First-principles data

* trigonal Zr2C (P-3m1): HSEsol computed band gap 0.00 eV
* cubic MgZnRb2F6 (Fm-3m): HSE06 hybrid DFT computed band gap 8.05 eV
* rhombohedral ScIn3GaN5 (R3m): HSE06 hybrid DFT computed band gap 1.43 eV
* rhombohedral Mg2HgZn2Se5 (R3m), in the unit cell of Mg2HgZn2S5: r2SCAN+D3(BJ) computed band gap 1.45 eV
* gray tin (Sn), +1.6% uniaxial strain parallel to [001]: HSE06 hybrid DFT computed band gap 0.00 eV [measured: unstrained Sn (α, Fd-3m): band gap 0.0 eV (0 K)]
* cubic Li2TlAs (Fm-3m), in the unit cell of Li2TlSb: r2SCAN meta-GGA computed band gap 0.20 eV
* orthorhombic Nb8Al (Fmmm): HSE06 hybrid DFT computed band gap 0.00 eV
* orthorhombic BaSr3S4 (Cmmm): HSE06 hybrid DFT computed band gap 3.32 eV